{"compound": "Ba₂PbAs₂O₈", "space_group": "P1", "method": "DFT-PBE", "remark": "doubtful: it includes the strain energy of another functional's geometry", "ΔH_mix relative to Pb₃As₂O₈ (C2) and Ba₃As₂O₈ (C2) [meV/atom]": 0.957}